transition-state theory on optB88-vdW//r²SCAN+rVV10 gives (tert-butyl)(dimethylamino)dimethylsilane adsorbed on methylated amorphous SiO2 (a model of SiOCH), with 2.8 Si-CH3 and 1.4 OH per nm² (1.45 nm² cell, gas at 10 Pa) (remark: not checked against measurements; one patch of a glass that a learned potential made; the slab may have a lower form) a log10 of the fractional coverage of physisorbed or chemisorbed intact molecules in equilibrium with the gas at 250 °C, not counting reactions of -5.6.